## Co on Mo's site in free-standing monolayer 2H-MoS2
rev-vdW-DF2 results
favoured charge state q for EF in the middle of the gap: 0.00 e

## the reaction MoOCl4* → MoOCl3* + Cl* on Si-terminated tetragonal MoSi2(112)
harmonic transition-state theory on rev-vdW-DF2 results
remark: this method missed its lab check on barriers; the surface itself rearranges; the barrier may be too low, as DFT didn't follow the whole path; it probably has a faster way to split
log10 of the rate constant of the forward reaction in s⁻¹ at 200 °C: 10.8
log10 of the rate constant of the forward reaction in s⁻¹ at 300 °C: 11.2
log10 of the rate constant of the forward reaction in s⁻¹ at 400 °C: 11.4
log10 of the site-normalized backward rate constant in s⁻¹ at unit coverages, 300 °C: -0.6
log10 of the reaction probability per incident gas molecule at 300 °C: 0.0

## amorphous organosilicate dielectric (SiCOH) averaging 0.67 methyl groups per silicon atom (simulated as Si27C18O45H54), one Ne atom, bottleneck of one cell, d(center–nearest atom) = 1.91 Å in the unperturbed host, guest–host d_min = 2.45 Å for Ne···H
r2SCAN on r2SCAN+rVV10 geometries results
remark: not checked against measurements; the glass is a bond-switching model; a lower path may be missing
permeation barrier (highest point on the lowest-barrier path through the glass, relative to the free gas): 0.06 eV
Ea for diffusion (highest transition state on the easiest route through the glass vs. the most stable site): 0.12 eV

## Cu(111) slab, initially bare, with N surface coverage of 1.5 atoms per square nanometre, A = 0.66 nm² per surface cell
RPBE//r2SCAN+rVV10 results
remark: r2SCAN+rVV10 missed its lab check on level shifts
Φ: 4.93 eV
work function change relative to the unmodified surface: 0.27 eV

## amorphous SiO2 with 4.1 OH per nm², etch step (*O)SiF3 + MeOH(g) → *OH + SiF3(OCH3)(g) (MeOH breaking the last Si-O back bond; once the site has reacted with 2 HF), at the Si that starts bonded to F at 1.56, F at 1.57, F at 1.57 and O at 1.60 Å, whose 1.60 Å bond breaks, 1.45 nm² cell
transition-state theory on HSE06-D3(BJ)//r2SCAN+rVV10 with a ωB97M-V cluster correction results
remark: r2SCAN+rVV10 missed its lab check on barriers; one patch of a glass that a learned potential made; one site of one small amorphous model; the surface is metastable, as it has a lower form
base-10 logarithm of the reaction rate in s⁻¹ per unoccupied site, starting from the gaseous reactant at 1 Torr and 25 °C: -8.0
base-10 logarithm of the reaction rate in s⁻¹ per unoccupied site, starting from the gaseous reactant at 1 Torr and 250 °C: -4.2
base-10 logarithm of the reaction rate in s⁻¹ per unoccupied site, starting from the gaseous reactant at 1 Torr and 600 °C: -1.9
log base 10 of the per-second reaction rate constant of the adsorbed species at 25 °C: -6.5
log base 10 of the per-second reaction rate constant of the adsorbed species at 250 °C: 2.2
log base 10 of the per-second reaction rate constant of the adsorbed species at 600 °C: 6.8

## bulk Ru crystal (P63/mmc), etch reaction Ru(s) + 2 HCl(g) + 2 CO(g) → RuCl2(CO)2(g) + H2(g)
rev-vdW-DF2//r2SCAN+rVV10 results
remark: only r2SCAN+rVV10 has a lab check's verdict
overall reaction energy per atom removed: -0.69 eV

## dissociative (e,2e) ionization of gas-phase Ga(NH2)2 to NH2⁺ and neutral Ga(NH2)
PBE0-D3(BJ)//ωB97X-D3(BJ) results
remark: not checked against measurements
0 K thermochemical threshold energy: 12.73 eV

## hcp Mg
PBEsol results
remark: not checked against measurements
electron-phonon coupling constant λ: 0.244
electron–phonon transport coupling parameter λtr for current along a: 0.204
λtr along the c axis: 0.200
logarithmically averaged phonon energy ħω_log: 20.5 meV
measured: electron–phonon coupling constant = 0.28 (point-contact (transport-like) lambda, free-electron model, point-contact spectroscopy)

## wz-Zn0.67Mg0.33O with 6.25% of the O sites vacant and no compensating defects, unstressed, disorder represented by a single Zn32Mg16O45 quasirandom cell
PBEsol results
remark: not checked against measurements
√(C33^D/ρ): 6.25 km s⁻¹

## O site occupied by N in a stack of amorphous ZrO2 between two TiN(001) contacts, 2.1 Å from the outermost electrode layer at interface 1, site with 1 Ti + 3 Zr nearest neighbours, areal density 8.6×10¹³ cm⁻²
LAK results
remark: one site in one model; includes another atom's leaving its site
defect-to-electrode electron transfer (Bader charge analysis): 0.31
Bader charge on N: -1.74 e

## amorphous InGaZnO4 of low density (5.24 g/cm³), O atom (bonded to 2 Ga and 1 Zn; 1.83 Å from the defect) at interstitial H (charge +1; as a hydroxyl; nearest metals In at 2.6 Å, Zn at 2.6 Å, Ga at 2.7 Å, In at 2.8 Å and Zn at 2.8 Å)
r2SCAN results
remark: not checked against measurements; a learned potential made the glass; without the cell's charged background, about 0.2 eV higher per unit of positive charge; with the core hole its sign may differ
O 1s binding energy shift in the initial-state approximation, relative to the O mean in the pristine film: 0.30 eV
defect-induced initial-state shift in the O 1s binding energy of the same atom: 0.56 eV

## Cu2O(100) with 5.6 bridging OH per nm² (a model of copper's native oxide), reaction Mo(C6H6)2 → C12H11Mo* + H* (by C-H scission), 1.43 nm² cell, gas at 10 Pa
transition-state theory on HSE06-D3(BJ)//r2SCAN+rVV10 results
remark: r2SCAN+rVV10 missed its lab check on sticking probabilities; a lower path may exist
Arrhenius activation energy Ea with the adsorbed state as initial state, T = 250 °C: 1.89 eV
log10 of the surface reaction rate constant relative to the adsorbed state, k in s⁻¹, T = 250 °C: -5.1
decadic logarithm of the reverse reaction rate constant, k in s⁻¹, at 250 °C: -5.7